With DFT-r2SCAN, we obtain for GaNi₃Mn [C2/c, no. 15] a mass density of 8.61 g/cm3, a decomposition energy (negative if stable) of 51 meV atom⁻¹, a cohesive energy of 4.28 eV/atom and a total density of states (TDOS) at E_F of 0.53 per eV per atom.